Simulation summary

HSE06 run on monoclinic Ga3AlSiO8 (Cm), F atom occupying an O lattice site (F_O) (site 2 of 8), 1 of 16 replaced (remark: doubtful: it includes the strain energy of another functional's geometry) finished: substitution energy E_sub = 2.16 eV
PBEsol run on cubic Fe3Al (Fm-3m), Mg atom occupying an Al lattice site (Mg_Al), 1 of 8 replaced finished: substitution energy E_sub = 1.99 eV
PBEsol run on tetragonal WGe2 (I4/mmm), Bi atom occupying a W lattice site (Bi_W), 1 of 9 replaced finished: substitution energy E_sub = 4.16 eV
optB88-vdW run on fluorite-type PtSn2 (Fm-3m), Ru atom occupying a Sn lattice site (Ru_Sn), 1 of 16 replaced (remark: doubtful) finished: substitution energy E_sub = 1.73 eV
r2SCAN run on C15 TaV2, Na atom occupying a Ta lattice site (Na_Ta), 1 of 8 replaced finished: substitution energy E_sub = 4.76 eV
r2SCAN run on triclinic InGa6P7 (P1), Si atom occupying a P lattice site (Si_P) (site 4 of 4), 1 of 21 replaced (remark: doubtful) finished: substitution energy E_sub = 2.00 eV
r2SCAN run on A15 Nb3Sn (Pm-3n), Si atom occupying a Sn lattice site (Si_Sn), 1 of 8 replaced finished: substitution energy E_sub = -0.75 eV
PBEsol run on tetragonal Mg12PtIn3 (P4/mmm), Cd atom occupying an In lattice site (Cd_In) (site 2 of 2), 1 of 6 replaced finished: substitution energy E_sub = 0.11 eV